Simulation summary

[DD-PBE0 on HSE06 geometries] cubic indium oxide, O_i-O_i associate, charge +1, spin 1/2, about C1 symmetry, nucleus: In with 5 O at 2.06 to 2.20 Å, 3.02 Å from the atom with the most spin (remark: the isotropic part lacks core polarization): isotropic ¹¹⁵In hyperfine coupling a = -31.2 MHz, axial ¹¹⁵In hyperfine coupling b (A∥ = a + 2b) = 2.66 MHz